Simulation summary

r2SCAN run on gadolinium hafnate (C2/m, #12) finished: average QTAIM charge of Gd = 2.19 e, average QTAIM charge of Hf = 2.63 e, average QTAIM charge of O = -1.38 e
r2SCAN run on Zr4NiCu (Cmmm) finished: average QTAIM charge of Ni = -1.42 e, average QTAIM charge of Cu = -1.22 e
r2SCAN+rVV10 run on InIrSe3 (C2/m, #12) finished: average QTAIM charge of In = 1.14 e, average QTAIM charge of Ir = 0.29 e, average QTAIM charge of Se = -0.48 e
r2SCAN run on LaBiO3 (Pnma) finished: average QTAIM charge of La = 2.17 e, average QTAIM charge of Bi = 1.78 e, average QTAIM charge of O = -1.32 e
r2SCAN+rVV10 run on La3Sb2P (Fddd) finished: average QTAIM charge of La = 1.63 e, average QTAIM charge of Sb = -1.57 e, average QTAIM charge of P = -1.76 e
r2SCAN run on K2Ag2US4 (C2/m, #12) finished: average QTAIM charge of K = 0.83 e, average QTAIM charge of Ag = 0.31 e, average QTAIM charge of U = 2.10 e, average QTAIM charge of S = -1.09 e
r2SCAN run on YNiSb (P63/mmc, #194) finished: average QTAIM charge of Y = 1.72 e, average QTAIM charge of Ni = -0.67 e, average QTAIM charge of Sb = -1.06 e
r2SCAN run on Rh2SnP (Pmmn, #59) finished: average QTAIM charge of Rh = -0.32 e, average QTAIM charge of Sn = 0.62 e, average QTAIM charge of P = 0.01 e
r2SCAN run on Mg3Pt12Sb (P4/mmm) finished: average QTAIM charge of Mg = 1.66 e, average QTAIM charge of Pt = -0.50 e, average QTAIM charge of Sb = 1.06 e
r2SCAN run on Ag4SbSe5 (I4/m, #87) finished: average QTAIM charge of Ag = 0.42 e, average QTAIM charge of Sb = 1.08 e, average QTAIM charge of Se = -0.55 e
r2SCAN run on Sc6PdZn5 (Cmmm) finished: average QTAIM charge of Sc = 1.48 e, average QTAIM charge of Pd = -1.99 e, average QTAIM charge of Zn = -1.38 e
r2SCAN+U run on Ca(VO)2(PO4)2·4H2O (P1) finished: average QTAIM charge of Ca = 1.69 e, average QTAIM charge of V = 2.19 e, average QTAIM charge of H = 0.64 e, average QTAIM charge of P = 3.88 e, average QTAIM charge of O = -1.35 e
r2SCAN run on La3Zn2Al7 (R-3m, #166) finished: average QTAIM charge of La = 1.16 e, average QTAIM charge of Zn = -1.08 e, average QTAIM charge of Al = -0.19 e
r2SCAN run on CaAg2Zn (Pnma, #62) finished: average QTAIM charge of Ca = 1.40 e, average QTAIM charge of Ag = -0.65 e, average QTAIM charge of Zn = -0.11 e
r2SCAN+rVV10 run on La6BiAs2S3 (C2/m, #12) finished: average QTAIM charge of La = 1.61 e, average QTAIM charge of Bi = -1.54 e, average QTAIM charge of As = -1.78 e, average QTAIM charge of S = -1.51 e
r2SCAN+rVV10 run on C2H4F7OSb (P21/c) finished: average QTAIM charge of Sb = 3.40 e, average QTAIM charge of H = 0.18 e, average QTAIM charge of C = 1.00 e, average QTAIM charge of O = -1.13 e, average QTAIM charge of F = -0.71 e
r2SCAN run on CaFe2PN (Cmcm) finished: average QTAIM charge of Ca = 1.44 e, average QTAIM charge of Fe = 0.64 e, average QTAIM charge of P = -1.18 e, average QTAIM charge of N = -1.55 e
r2SCAN+rVV10 run on C6H24F2N12O10P2 (P1, #1) finished: average QTAIM charge of C = 1.93 e, average QTAIM charge of H = 0.53 e, average QTAIM charge of P = 3.86 e, average QTAIM charge of O = -1.43 e, average QTAIM charge of N = -1.33 e, average QTAIM charge of F = -0.85 e
r2SCAN run on Ca3Au4Zn2Sn2 (P-3m1, #164) finished: average QTAIM charge of Ca = 1.43 e, average QTAIM charge of Au = -1.27 e, average QTAIM charge of Zn = -0.04 e, average QTAIM charge of Sn = 0.44 e
r2SCAN run on K3Rh2O6 (R-3) finished: average QTAIM charge of K = 0.86 e, average QTAIM charge of Rh = 1.63 e, average QTAIM charge of O = -0.98 e
r2SCAN run on ScPt (Cmcm, #63) finished: average QTAIM charge of Sc = 1.67 e, average QTAIM charge of Pt = -1.67 e
r2SCAN+U run on MnAlF5 (Immm, #71) finished: average QTAIM charge of Mn = 1.69 e, average QTAIM charge of Al = 2.65 e, average QTAIM charge of F = -0.87 e
r2SCAN+rVV10 run on Na3La3SnS8 (R-3m) finished: average QTAIM charge of Na = 0.86 e, average QTAIM charge of La = 1.93 e, average QTAIM charge of Sn = 1.69 e, average QTAIM charge of S = -1.26 e
r2SCAN run on LaIr2Zn4 (P42/mnm, #136) finished: average QTAIM charge of La = 1.60 e, average QTAIM charge of Ir = -1.31 e, average QTAIM charge of Zn = 0.26 e
r2SCAN run on Pd4Au2Bi3 (C2/m, #12) finished: average QTAIM charge of Pd = -0.25 e, average QTAIM charge of Au = -0.37 e, average QTAIM charge of Bi = 0.58 e
r2SCAN run on KIn3Cr2O8(OH)6 (R-3m) finished: average QTAIM charge of K = 0.89 e, average QTAIM charge of In = 2.06 e, average QTAIM charge of Cr = 2.20 e, average QTAIM charge of O = -1.08 e, average QTAIM charge of H = 0.61 e
r2SCAN run on MnNiZn2 (Fm-3m) finished: average QTAIM charge of Mn = 0.53 e, average QTAIM charge of Ni = -0.41 e, average QTAIM charge of Zn = -0.06 e
r2SCAN run on TaCo4Zn3 (I4/mmm, #139) finished: average QTAIM charge of Ta = 1.10 e, average QTAIM charge of Co = -0.35 e, average QTAIM charge of Zn = 0.10 e
r2SCAN run on Yb2AlGe3 (Pnma, #62) finished: average QTAIM charge of Yb = 1.40 e, average QTAIM charge of Al = 1.55 e, average QTAIM charge of Ge = -1.45 e
r2SCAN run on cobalt digermanide (Fm-3m, #225) finished: average QTAIM charge of Co = -0.35 e, average QTAIM charge of Ge = 0.17 e
r2SCAN+U run on BaCrF5 (P212121, #19) finished: average QTAIM charge of Ba = 1.77 e, average QTAIM charge of Cr = 2.04 e, average QTAIM charge of F = -0.76 e
r2SCAN+rVV10 run on Pt2AuBi4 (Fd-3m, #227) finished: average QTAIM charge of Pt = -0.91 e, average QTAIM charge of Au = -0.56 e, average QTAIM charge of Bi = 0.60 e